Calculated properties

HISS predicts that the H interstitial near the SiO₂/4H-SiC(11̄00) interface (1.8 Å into the 4H-SiC from interface 2, bonded to 1 Si at charge +1, bonded to 1 Si at charge -1) (remark: one site in one model; includes a wider rearrangement of the stack; involves a charge that breaks a bond of the interface's own; the defect moves or rebonds away from this site; the same calculation in HSE06 missed its lab check) has a transition level above valence band of 4H-SiC (+1/0) of 1.12 eV and a transition level above valence band of 4H-SiC (0/-1) of 2.50 eV.